At the DFT (PBEsol) level, BaAgAuSiSe₄ [C2, #5] shows an electron band mass of 0.23 mₑ.
According to SOGGA, MgSiAsP [I2₁2₁2₁, #24] has a harmonic mean of the directional hole effective masses of 0.278 mₑ.
At the BEEF-vdW level, NbMo4Si [Amm2] shows an atomic volume of 15.6 A^3/atom.
According to r2SCAN meta-GGA, Hf₂SiN₄ [P-3m1, #164] (constrained to the Hf₂CN₄ lattice) has a D(E) averaged from about 0.2 eV below to about 0.2 eV above EF of 0.084 states/eV per atom.
According to TM, Ba₂Sc₂O₅ [P4/mmm, #123] has a calculated Eg of 1.35 eV.
At the WC level, B20 cobalt monosilicide [P2₁3, #198] (-1.5% [111] uniaxial strain) shows an atomic volume of 10.6 A^3/atom.
According to WC, Pt7Ni [Fm-3m] (+2% biaxial strain in the (001) plane, other dimensions held) has a D(E) averaged from about 0.2 eV below to about 0.2 eV above EF of 1.793 states/eV per atom, a spin polarization near EF of -27.57 % and a maximum local spin moment of 0.979 μB.
According to HSE06 hybrid DFT, ScTiN [P3m1, #156] has a lowest zone-centre optic mode frequency (negative when imaginary) of 228.9 cm-1.
According to r2SCAN meta-GGA, Ti₄Rh [R-3m, #166] has a bulk resistivity at room temperature of 61.4 micro-ohm cm.
At the HSE06 hybrid DFT level, NiCu₃Ag₂ [P-3m1, #164] (-1% [0001] uniaxial strain) (remark: without LO-TO splitting) shows a highest Γ-point phonon frequency of 259 cm-1.
According to r2SCAN+SOC, BAl3P3As [Pm] (remark: doubtful) has an electron band mass of 0.30 mₑ.
According to PET-OMAD-S (machine-learned potential), Pb₂Hg₂S₃Se [R-3m, #166] has a C44 of 12.85 GPa, a Hill-averaged Poisson ratio of 0.424, a polycrystalline P-wave velocity of 2.958 km/s, an aggregate shear-wave velocity VS of 1.075 km/s and an elastic Debye temperature θD of 127.1 K.
According to HSE06 hybrid DFT, AuSn [P21/m] (remark: doubtful: it includes the strain energy of another functional's geometry) has an energy relative to the P63/mmc phase of 41.01 meV/atom.
According to DFT (PBEsol), Sc₂InGaN₄ [P3m1, #156] (+1.6% [0001] uniaxial strain) has a strain energy per atom of 0.926 meV/atom and a uniaxial stress (tension positive) of 1.571 GPa.
According to r2SCAN-L, Al₄NSb₃ [I-42m, #121] (under uniaxial strain of +4.5% in the [110] direction, other dimensions fixed) has a strain energy per atom of 17.53 meV/atom and a uniaxial stress (tension positive) of 5.388 GPa.
At the B3PW91 level, Mg₂Cd₂HgSeTe₄ [Cm, #8] shows a calculated Eg of 1.87 eV.